Compound & Symmetry & Functional & Remark & Hole mass (harmonic mean over directions) [m_e] \\
\hline
Ba$_2$CaSb$_2$ & No. 164 & LDA & doubtful: the gap is so narrow that the bands may be inverted & 0.239 \\
ordered Cd$_{0.125}$Zn$_{0.875}$S$_{0.625}$Se$_{0.375}$ & No. 156 & r²SCAN & - & 0.457 \\